Relaxed structures from a DFT study of these cases:
- tetrakis(dimethylamido)hafnium adsorbed on a full inhibitor layer of 3-hexyne (bound by hexyne + H* → C6H11*; 2.7 per nm²) on amorphous WO3 with 4.1 OH per nm² (a model of tungsten's native oxide)
- the reaction O-[C6H11]* + Hf(NMe2)4 → O-Hf(NMe2)3* + [C6H11]NMe2 (Hf(NMe2)4 = tetrakis(dimethylamido)hafnium) at a full inhibitor layer of 3-hexyne (bound by hexyne + H* → C6H11*; 2.7 per nm²) on amorphous WO3 with 4.1 OH per nm² (a model of tungsten's native oxide)
- the reaction O-H* + Hf(NMe2)4 → O-Hf(NMe2)3* + HNMe2 (Hf(NMe2)4 = tetrakis(dimethylamido)hafnium) at a full inhibitor layer of 3-hexyne (bound by hexyne + H* → C6H11*; 2.7 per nm²) on amorphous WO3 with 4.1 OH per nm² (a model of tungsten's native oxide)
- tetrakis(dimethylamido)hafnium adsorbed on a full inhibitor layer of 3-hexyne (bound by hexyne + H* → C6H11*; 2.7 per nm²), less one molecule per cell, on amorphous WO3 with 4.1 OH per nm² (a model of tungsten's native oxide)
- the reaction O-H* + Hf(NMe2)4 → O-Hf(NMe2)3* + HNMe2 (Hf(NMe2)4 = tetrakis(dimethylamido)hafnium) at a full inhibitor layer of 3-hexyne (bound by hexyne + H* → C6H11*; 2.7 per nm²), less one molecule per cell, on amorphous WO3 with 4.1 OH per nm² (a model of tungsten's native oxide)
- the reaction O-[C6H11]* + Hf(NMe2)4 → O-Hf(NMe2)3* + [C6H11]NMe2 (Hf(NMe2)4 = tetrakis(dimethylamido)hafnium) at a full inhibitor layer of 3-hexyne (bound by hexyne + H* → C6H11*; 2.7 per nm²), less one molecule per cell, on amorphous WO3 with 4.1 OH per nm² (a model of tungsten's native oxide)

They can include metastable forms and reference structures, such as a clean host or a free molecule. Learned potentials proposed many of the starting structures, and made any amorphous part.

A slab (C26H60HfN4O75W24), relaxed in r2SCAN+rVV10 with the first 41 atoms held:
190
Lattice="13 0 0 -6.5 11.2583 0 0 0 32.5" pbc="T T F"
O 9.265 6.312 6
O 4.03 7.802 6.834
O 5.083 1.396 6.901
O 6.802 7.093 6.996
W 8.525 6.497 7.505
O 9.619 2.319 7.848
W 5.19 7.299 7.954
O -4.59 11.031 8.09
O 8.461 4.839 8.161
O -3.351 7.589 8.39
W 5.209 1.922 8.495
O -0.436 8.037 8.541
O 4.078 3.421 8.591
O 6.772 2.964 8.651
O 0 2.267 8.779
O 4.562 5.848 8.786
O 1.914 5.646 9.039
W 8.707 3.062 9.056
O 5.324 8.605 9.173
O 6.236 0.538 9.312
O -2.498 9.727 9.434
O 3.776 1.086 9.534
O 7.17 6.813 9.628
W -1.751 8.041 9.59
W 3.143 4.679 9.686
W -3.952 10.958 9.659
O -5.116 9.355 10.006
O -2.032 6.262 10.066
O 8.383 1.628 10.191
O 9.856 3.882 10.182
O 2.038 3.284 10.321
W 0.402 2.379 10.408
O 1.269 0.734 10.642
W 6.707 8.163 10.662
O -0.513 4.042 10.75
W 7.045 0.512 11.014
O 11.819 1.503 11.228
O 2.555 7.682 11.188
O 1.342 10.29 11.179
O 3.686 5.254 11.291
O -0.996 8.367 11.286
O 5.693 9.83 11.337
W -1.937 4.936 11.443
O 5.27 7.292 11.628
O 5.368 0.183 11.729
O -3.501 10.388 11.783
O 9.222 5.738 11.983
O 7.738 7.891 12.199
W 5.123 11.239 12.225
O -1.013 6.104 12.433
W 3.583 7.017 12.351
O 7.258 1.62 12.554
O 3.238 1.688 12.614
O 3.473 10.964 12.733
O 10.594 3.756 12.8
W 3.89 0.152 12.935
O 0.627 2.808 12.879
W -0.696 8.172 13.163
W 8.766 6.797 13.343
O 1.02 8.67 13.349
O -2.716 7.716 13.379
O 2.329 6.015 13.466
O 3.608 8.419 13.581
O 12.606 0.008 13.683
O -1.352 9.703 13.671
O 4.635 5.709 13.99
O 7.236 5.942 14.073
O 5.298 0.918 14.226
W 6.837 1.811 14.399
O 6.123 3.453 14.431
W 2.45 9.743 14.448
O 1.432 11.2 14.445
O 8.652 2.81 14.468
O 9.692 5.471 14.549
O -3.694 10.909 14.526
W 0.733 3.245 14.552
O 2.642 3.446 14.661
W 10.174 3.701 14.715
O 10.948 1.815 14.826
O -0.873 4.087 14.788
O -0.574 7.136 14.788
H -1.36 6.581 14.92
O 8.234 8.179 14.872
W 3.17 5.224 14.986
H 0.559 5.798 15.337
O 3.993 10.466 15.332
O 0.453 1.774 15.529
O 1.178 5.051 15.506
W 6.294 5.222 15.503
W -4.615 9.786 15.61
W 11.801 0.486 15.71
O 1.895 8.894 15.843
H 2.508 7.502 16.148
O 6.749 10.435 16.093
O 7.009 1.579 16.235
O 4.504 4.545 16.195
O 3.091 6.688 16.193
O 7.5 4.51 16.478
O 5.868 6.625 16.529
O 10.222 3.837 16.564
H -0.368 10.482 16.552
H -3.365 6.215 16.763
O -3.722 9.572 17.048
H -0.819 6.631 17.102
H 4.639 8.817 17.152
C 7.34 0.798 17.302
O 11.466 0.868 17.333
C -0.103 10.918 17.521
H -1.886 7.93 17.639
H 4.638 0.921 17.666
H 1.562 3.18 17.709
C -2.545 4.512 17.724
C -2.827 5.99 17.685
H 8.853 2.121 17.786
H 3.319 2.912 17.761
C -1.598 6.892 17.816
Hf 4.355 5.928 18.014
H 3.272 9.519 18.032
C 8.352 1.203 18.081
C 4.234 8.999 18.149
H 0.395 10.133 18.095
C 5.135 0.138 18.244
C 2.482 3.374 18.289
H 0.627 5.177 18.396
H -2.074 10.579 18.372
N 2.695 4.79 18.475
H -3.527 6.222 18.493
H 11.02 2.735 18.633
H 4.919 9.684 18.669
H -5.428 10.222 18.745
C -2.138 3.799 18.784
H -1.156 6.833 18.811
N 4.113 7.756 18.873
C 1.505 5.416 19.014
H 1.61 6.504 19.044
H 7.042 6.703 19.099
H -0.049 0.256 19.201
H 5.384 0.548 19.225
H 2.355 2.846 19.248
H 6.474 3.087 19.246
N 5.729 5.059 19.242
H 7.828 5.108 19.151
H 9.894 0.42 19.286
C 8.808 0.555 19.343
C 6.99 5.704 19.541
H 1.877 10.816 19.451
C -5.718 10.899 19.547
H 4.741 3.239 19.599
C 5.715 3.705 19.748
H 1.64 0.297 19.767
H -3.732 9.558 19.795
H 1.285 5.07 20.037
H -1.372 5.293 20.12
C -1.915 4.345 20.159
H -1.316 8.99 20.246
C 3.791 7.951 20.268
H -3.005 7.135 20.389
H 2.809 8.434 20.401
H 8.826 2.417 20.472
C 8.475 1.389 20.585
H -0.2 3.094 20.599
H 10.117 4.586 20.621
H 7.135 5.81 20.628
H 4.543 8.595 20.749
C -4.028 8.988 20.668
N 6.86 10.144 20.707
H 7.398 1.429 20.752
H 5.939 3.682 20.826
H 3.77 6.995 20.799
C -1.164 3.356 21.043
H 11.703 0.088 21.058
C -3.027 7.966 21.107
H 11.264 2.434 21.158
C -1.616 8.551 21.201
C -5.23 9.226 21.239
H 8.943 0.962 21.475
H -0.883 7.784 21.464
C 6.048 10.935 21.613
H 0.111 0.518 22.05
H -0.98 3.766 22.037
H -1.573 9.341 21.954
H -3.298 7.523 22.068
H 7.667 7.439 22.384
H 5.655 10.329 22.425
H 6.222 8.398 22.463
C 7.312 8.468 22.462
C -5.187 9.07 23.776
H -4.096 9.082 23.798
H -5.525 10.1 23.901
H 7.46 8.491 24.632

A slab (C18H43HfN3O75W24), relaxed in r2SCAN+rVV10 with the first 41 atoms held:
164
Lattice="13 0 0 -6.5 11.2583 0 0 0 32.5" pbc="T T F"
O 9.265 6.312 6
O 4.03 7.802 6.834
O 5.083 1.396 6.901
O 6.802 7.093 6.996
W 8.525 6.497 7.505
O 9.619 2.319 7.848
W 5.19 7.299 7.954
O -4.59 11.031 8.09
O 8.461 4.839 8.161
O -3.351 7.589 8.39
W 5.209 1.922 8.495
O -0.436 8.037 8.541
O 4.078 3.421 8.591
O 6.772 2.964 8.651
O 0 2.267 8.779
O 4.562 5.848 8.786
O 1.914 5.646 9.039
W 8.707 3.062 9.056
O 5.324 8.605 9.173
O 6.236 0.538 9.312
O -2.498 9.727 9.434
O 3.776 1.086 9.534
O 7.17 6.813 9.628
W -1.751 8.041 9.59
W 3.143 4.679 9.686
W -3.952 10.958 9.659
O -5.116 9.355 10.006
O -2.032 6.262 10.066
O 8.383 1.628 10.191
O 9.856 3.882 10.182
O 2.038 3.284 10.321
W 0.402 2.379 10.408
O 1.269 0.734 10.642
W 6.707 8.163 10.662
O -0.513 4.042 10.75
W 7.045 0.512 11.014
O 11.819 1.503 11.228
O 2.555 7.682 11.188
O 1.342 10.29 11.179
O 3.686 5.254 11.291
O -0.996 8.367 11.286
O 5.691 9.828 11.338
W -1.938 4.936 11.449
O 5.271 7.289 11.625
O 5.367 0.187 11.727
O -3.499 10.392 11.78
O 9.225 5.743 11.987
O 7.74 7.895 12.199
W 5.118 11.239 12.223
O -1.011 6.104 12.433
W 3.584 7.022 12.354
O 7.264 1.619 12.552
O 3.234 1.691 12.613
O 3.468 10.964 12.735
O 10.594 3.761 12.806
W 3.888 0.157 12.936
O 0.622 2.812 12.878
W -0.691 8.179 13.162
W 8.771 6.805 13.346
O 1.026 8.676 13.346
O -2.709 7.721 13.375
O 2.327 6.015 13.457
O 3.614 8.424 13.578
O 12.6 0.016 13.678
O -1.346 9.708 13.67
O 4.632 5.718 13.984
O 7.234 5.954 14.066
O 5.298 0.925 14.217
W 6.838 1.818 14.395
O 6.124 3.461 14.414
W 2.453 9.753 14.445
O 1.432 11.206 14.448
O 8.652 2.815 14.469
O -3.691 10.912 14.526
W 0.73 3.248 14.552
O 9.691 5.479 14.555
O 2.637 3.45 14.658
W 10.173 3.707 14.729
O 10.944 1.822 14.844
O -0.876 4.089 14.795
O -0.568 7.142 14.785
H -1.358 6.595 14.923
O 8.253 8.179 14.885
W 3.165 5.23 14.983
H 0.557 5.808 15.322
O 3.994 10.469 15.332
O 0.451 1.776 15.526
O 1.174 5.06 15.496
W 6.293 5.224 15.491
W -4.608 9.791 15.62
W 11.803 0.488 15.717
O 1.898 8.898 15.837
H 2.511 7.515 16.139
O 6.748 10.433 16.081
O 6.999 1.585 16.23
O 4.506 4.543 16.174
O 3.094 6.699 16.18
O 7.501 4.51 16.461
O 5.866 6.621 16.528
H -0.383 10.508 16.531
O 10.217 3.846 16.574
H -3.438 6.206 16.865
H -0.842 6.565 17.077
O -3.717 9.593 17.058
H 4.611 8.816 17.166
C 7.34 0.806 17.296
O 11.475 0.856 17.343
C -0.067 10.893 17.506
H 1.556 3.171 17.631
H -1.875 7.9 17.591
H 3.314 2.902 17.671
C -2.839 5.972 17.746
H 4.646 0.822 17.839
H 8.814 2.165 17.805
C -2.555 4.495 17.751
C -1.597 6.866 17.801
Hf 4.352 5.92 18
H 0.484 10.089 17.996
C 8.333 1.233 18.087
H 3.26 9.51 18.074
C 2.478 3.354 18.209
C 4.223 8.988 18.171
C 5.212 0.032 18.339
N 2.692 4.767 18.419
H 0.622 5.15 18.365
H -1.957 10.443 18.482
H 11.022 2.704 18.627
H -3.474 6.195 18.607
H 4.916 9.676 18.679
C -2.142 3.764 18.795
H -1.126 6.837 18.784
N 4.111 7.737 18.885
C 1.505 5.381 18.979
H 1.607 6.469 19.027
H 7.072 6.591 19.017
H 7.801 4.975 19.109
H 2.353 2.81 19.159
N 5.701 5.007 19.222
H 5.522 0.409 19.316
H 9.878 0.449 19.292
C 8.793 0.584 19.348
H 6.377 3.011 19.25
C 6.989 5.61 19.493
H 1.859 10.846 19.456
H 4.655 3.23 19.62
C 5.646 3.663 19.751
H 1.296 5.017 19.998
H -1.395 5.253 20.144
C -1.915 4.292 20.176
C 3.774 7.913 20.279
H 2.791 8.394 20.406
H 8.817 2.447 20.475
C 8.463 1.42 20.59
H -0.156 3.097 20.589
H 7.148 5.741 20.575
H 10.116 4.502 20.652
H 7.386 1.463 20.759
H 5.883 3.651 20.826
H 3.744 6.949 20.794
H 4.513 8.547 20.792
C -1.13 3.307 21.035
H 11.336 2.358 21.12
H 8.932 0.993 21.478
H -0.968 3.696 22.04

A molecule (C8H17N), relaxed in r2SCAN+rVV10:
26
C8H17N
H 0.71 -1.275 -1.545
C -0.174 1.457 1.842
C -0.803 0.214 1.209
C -0.311 -0.04 -0.192
C 0.364 -1.159 -0.525
C 0.773 -2.258 0.412
C 2.1 -1.98 1.125
H 0.913 1.361 1.869
H -0.53 1.594 2.864
H -0.405 2.358 1.274
H -1.894 0.304 1.223
H -0.572 -0.655 1.823
H -0.001 -2.455 1.159
H 0.868 -3.184 -0.162
H 2.898 -1.8 0.401
H 2.399 -2.819 1.759
H 2.02 -1.09 1.751
C -1.84 1.625 -1.107
N -0.519 1.017 -1.092
C 0.029 0.869 -2.42
H -2.603 0.959 -1.541
H -2.156 1.899 -0.104
H -1.803 2.535 -1.706
H -0.448 0.059 -2.994
H 1.098 0.661 -2.36
H -0.112 1.803 -2.963
